compound & space group & functional & result \\
\hline
Pd3PtZn4 & Pmmm & DFT (r2SCAN) & plasma energy 6.82 eV; vF,rms 9.50 ×10⁵ m/s; ρλ 10.6 ×10⁻¹⁶ Ω m²; lowest plasma frequency ωp 5.98 eV; max. plasma freq. 7.36 eV; resistivity × MFP along the best axis 8.73 ×10⁻¹⁶ Ω m² \\
Zn6Ga2Al & P-1 & DFT (r2SCAN) & stiffness coefficient c24 -4.4 GPa; stiffness coefficient c25 0.1 GPa; stiffness coefficient c26 1.3 GPa; stiffness coefficient c34 -19.7 GPa; stiffness coefficient c35 -1.0 GPa; stiffness coefficient c36 0.6 GPa \\
Mg2NiIn & P63/mmc & DFT (r2SCAN) & mean Bader atomic volume of magnesium 7.3 Å^3; mean Bader atomic volume of nickel 30.1 Å^3; mean Bader atomic volume of indium 28.6 Å^3 \\
TaPdPtCu & I-4m2 & DFT (r2SCAN) & mean Bader atomic volume of tantalum 12.7 Å^3; mean Bader atomic volume of palladium 15.6 Å^3; mean Bader atomic volume of platinum 18.7 Å^3; mean Bader atomic volume of copper 11.5 Å^3 \\
Li2MgPd2ZnGa2 & P-4m2 & DFT (r2SCAN) & V/N 14.4 Å3/atom \\
Ca2PbZrO6 & R3 & DFT (r2SCAN) & mean Bader effective charge QB of Ca 1.60 e; mean Bader effective charge QB of Pb 2.13 e; mean Bader effective charge QB of Zr 2.64 e; mean Bader effective charge QB of O -1.33 e \\
V6MnRh & Amm2 & DFT (r2SCAN) & magnetisation μ0M 0.024 T; spin polarization at the Fermi level 6 % \\
BaInGa & P-6m2 & DFT (r2SCAN) & interband ε2 averaged over 800–2500 nm 21 \\